Computed values

According to PET-OMat-S (machine-learned potential), CoAu₂In₂ intermetallic (P3m1, trigonal) (remark: without LO-TO splitting) has an ω_max(Γ) of 174 cm-1.
At the r2SCAN level, Ag₇Cu intermetallic (Cmmm, orthorhombic) (remark: without LO-TO splitting) shows an ω_max(Γ) of 171 cm-1.
At the PBEsol level, Sc4SnSe3 (Cmmm) (remark: without LO-TO splitting) shows an ω_max(Γ) of 264 cm-1.
According to N12, Au₂MgSiS₄ (I-42m, tetragonal) (remark: without LO-TO splitting) has an ω_max(Γ) of 492 cm-1.
According to PET-OMat-S (machine-learned potential), NbCo₂Al intermetallic (P4/mmm, tetragonal) (remark: without LO-TO splitting) has an ω_max(Γ) of 335 cm-1.
According to PET-MAD-S 1.6 (machine-learned potential), Sc6Sn2As (P-62m) (remark: without LO-TO splitting) has an ω_max(Γ) of 252 cm-1.
According to BEEF-vdW, Sb₂Ga₂SSe₅ (P-3m1, trigonal) (remark: without LO-TO splitting) has an ω_max(Γ) of 239 cm-1.
At the HSE06 level, MgFeRh₄Al₂ intermetallic (P4/mmm, tetragonal) (remark: without LO-TO splitting) shows an ω_max(Γ) of 392 cm-1.
According to SevenNet-0 (machine-learned potential), Bi₂Sr₅OTe (P4/mmm, tetragonal) (remark: without LO-TO splitting) has an ω_max(Γ) of 262 cm-1.
At the LDA level, MnLaNP (P4/nmm, tetragonal) (remark: doubtful; without LO-TO splitting) shows an ω_max(Γ) of 729 cm-1.
At the PBEsol level, In₂Au₄SbBi (Fmmm, orthorhombic) (remark: without LO-TO splitting) shows an ω_max(Γ) of 134 cm-1.
According to HSE06, TaAu2 (Immm) (remark: without LO-TO splitting) has an ω_max(Γ) of 159 cm-1.
At the PET-MAD-S 1.6 (machine-learned potential) level, RaIrPdSe₆ (radium iridium palladium selenide) (P-6m2, hexagonal) (remark: doubtful: it relaxed to a cell whose proportions differ from the given one's by over 8%; without LO-TO splitting) shows an ω_max(Γ) of 232 cm-1.
At the r2SCAN+D3(BJ)-ATM level, C₉H₆FNO₃Se (P-1, triclinic) (remark: without LO-TO splitting) shows an ω_max(Γ) of 3270 cm-1.
At the CHGNet 0.3.0 (machine-learned potential) level, a 2D sheet of ZrSiTe (uniaxially strained by +2% along a shortest lattice vector) (remark: without LO-TO splitting) shows an ω_max(Γ) of 293 cm-1.
According to PET-OMAD-S (machine-learned potential), BaPbTe₂ (barium lead telluride) (P4/mmm, tetragonal) (remark: without LO-TO splitting) has an ω_max(Γ) of 131 cm-1.
According to PBEsol, CaMgLa₂O₅ (calcium magnesium lanthanum oxide) (Immm, orthorhombic) (remark: without LO-TO splitting) has an ω_max(Γ) of 795 cm-1.
According to MACE-MPA-0 (machine-learned potential), NbMoPt₆ intermetallic (P4/mmm, tetragonal) (remark: without LO-TO splitting) has an ω_max(Γ) of 190 cm-1.
At the MACE-MPA-0 (machine-learned potential) level, LaScO3 (P3m1) (remark: without LO-TO splitting) shows an ω_max(Γ) of 560 cm-1.
At the Stillinger-Weber (force field) level, Zn₅Cd₂S₅Se₂ (R3m, rhombohedral) (remark: without LO-TO splitting) shows an ω_max(Γ) of 451 cm-1.
According to PBEsol, SnC (tin carbide) (R3m, rhombohedral) (remark: without LO-TO splitting) has an ω_max(Γ) of 651 cm-1.
At the PBEsol level, LiNbO3-type TaLiO₃ (remark: without LO-TO splitting) shows an ω_max(Γ) of 906 cm-1.
According to HSE06, TiAuAg intermetallic (I4mm, tetragonal) (remark: without LO-TO splitting) has an ω_max(Γ) of 223 cm-1.
At the r2SCAN+D3(BJ) level, WTaS4 (P-6m2) (remark: without LO-TO splitting) shows an ω_max(Γ) of 423 cm-1.
At the AM05 level, Pb₃SeTe₂ (P-3m1, trigonal) (remark: without LO-TO splitting) shows an ω_max(Γ) of 129 cm-1.
According to PET-OMat-S (machine-learned potential), Co₂Lu₂O₃Se₂ (I4/mmm, tetragonal) (remark: not the ground state; without LO-TO splitting) has an ω_max(Γ) of 559 cm-1.
According to PET-MAD-S 1.6 (machine-learned potential), In6S2Te7 (C2/m) (remark: without LO-TO splitting) has an ω_max(Γ) of 279 cm-1.
At the MACE-MPA-0 (machine-learned potential) level, Ce₂S₂Te (I4/mmm, tetragonal) (remark: without LO-TO splitting) shows an ω_max(Γ) of 269 cm-1.
At the rVV10 level, C₆H₁₄O₅ (C2, monoclinic) (under an applied pressure of 6 GPa) (remark: without LO-TO splitting) shows an ω_max(Γ) of 3177 cm-1.
At the r2SCAN level, L12 Co₃Pt (using the PtCu₃ cell parameters) (remark: without LO-TO splitting) shows an ω_max(Γ) of 212 cm-1.
According to PBEsol, Hf₂VB₆ (hafnium vanadium boride) (P6/mmm, hexagonal) (remark: without LO-TO splitting) has an ω_max(Γ) of 920 cm-1.
According to MACE-MPA-0 (machine-learned potential), CoPtPdNi intermetallic (P2/m, monoclinic) (remark: without LO-TO splitting) has an ω_max(Γ) of 238 cm-1.